Formula, Space group, Theory, Inverse range of the screening [Å⁻¹]
LiPN2, I-42d, a fit to the RPA's screening (on r²SCAN's bands), 1.43
Ba2CaMgAl2F14, C2/c, a fit to the RPA's screening (on r²SCAN's bands), 1.45
ScInS2, P63/mmc, a fit to the RPA's screening (on r²SCAN's bands), 1.25
Ca2BN2Cl, Pnma, a fit to the RPA's screening (on r²SCAN's bands), 1.33
ordered CuInSe1.5S0.5, C2, a fit to the RPA's screening (on r²SCAN's bands), 1.19
δ-SrSiO3, -, a fit to the RPA's screening (on r²SCAN's bands), 1.40
CaAl2O4, P21/m, a fit to the RPA's screening (on r²SCAN's bands), 1.48
Li2SrSnSe4, I-42m, a fit to the RPA's screening (on r²SCAN's bands), 1.16
ordered ZnTe0.2Se0.8, I-4, a fit to the RPA's screening (on r²SCAN's bands), 1.21
LuSnSbO6, P312, a fit to the RPA's screening (on r²SCAN's bands), 1.45
InAsSe, Pnma, a fit to the RPA's screening (on r²SCAN's bands), 1.17
BCl3, P63/m, a fit to the RPA's screening (on r²SCAN's bands), 1.28
SrZn2P2, P-3m1, a fit to the RPA's screening (on r²SCAN's bands), 1.25
Sr2SnS4, Ama2, a fit to the RPA's screening (on r²SCAN's bands), 1.24
Ga8O5(BO4)(BO3)3, Cm, a fit to the RPA's screening (on r²SCAN's bands), 1.40
K2NiF4-type Ba2SnO4, -, a fit to the RPA's screening (on r²SCAN's bands), 1.39
GaAl2N3, Cmc21, a fit to the RPA's screening (on r²SCAN's bands), 1.40
Cd3SiO5, P-43m, a fit to the RPA's screening (on r²SCAN's bands), 1.40
Al2GeSe, I-42d, a fit to the RPA's screening (on r²SCAN's bands), 1.15
Ba2SeO5, I4mm, a fit to the RPA's screening (on r²SCAN's bands), 1.37
Ca3Al3N5, P-1, a fit to the RPA's screening (on r²SCAN's bands), 1.35
SiBrCl2, P21/c, a fit to the RPA's screening (on r²SCAN's bands), 1.21
MgAl2GeN4, Pmn21, a fit to the RPA's screening (on r²SCAN's bands), 1.38
NaSCN, Pnma, a fit to the RPA's screening (on r²SCAN's bands), 1.24
Ca3SbP, Pm-3m, a fit to the RPA's screening (on r²SCAN's bands), 1.12
Ag2CdGeS4, Pmn21, a fit to the RPA's screening (on r²SCAN's bands), 1.26